Crystal & Symmetry & Theory & Calculated band gap [eV] & observed \\
\hline
CoNi$_{4}$Zn & P4/mmm, tetragonal & r²SCAN & 0.00 & - \\
Tl$_{3}$Ca$_{2}$PaS$_{6}$ & C2/m, monoclinic & HSE & 2.55 & - \\
In$_{2}$Rh$_{2}$O$_{7}$ & Fd$\bar{3}$m, cubic & HSE & 0.97 & - \\
Hf7SiO16 & P-1 & r²SCAN & 4.99 & - \\
MgAlNpO6 & P-31c & HSE & 2.64 & - \\
tantalum pentoxide & C2, monoclinic & HSE & 3.89 & Ta2O5 (phase not stated): band gap = 4.2 eV (300 K) \\
Ba$_{3}$RhN$_{3}$ & P6$_{3}$/m, hexagonal & r²SCAN & 0.00 & - \\
WOI2Br2 & C2/m & HSE & 0.31 & - \\
Li$_{7}$O$_{2}$Cl$_{3}$ & I4/mmm, tetragonal & HSE & 6.57 & - \\
HfTiMoCu & F$\bar{4}$3m, cubic & r²SCAN & 0.00 & - \\
YTi$_{4}$Ru$_{5}$ & P4/mmm, tetragonal & r²SCAN & 0.00 & - \\
Pt$_{9}$InAl$_{2}$ & P4/mmm, tetragonal & r²SCAN & 0.00 & - \\
Rb3TiCl6 & C2/c & HSE & 2.84 & - \\
ZnBeTe$_{2}$ & Cm, monoclinic & HSE & 2.75 & - \\
Y$_{3}$Rh$_{2}$ & R$\bar{3}$, rhombohedral & r²SCAN & 0.00 & Y3Rh2 (I4/mcm): band gap = 0 eV (a metal, no gap) \\
KLuAgTe$_{3}$ & P2$_{1}$/m, monoclinic & r²SCAN+rVV10 & 0.00 & - \\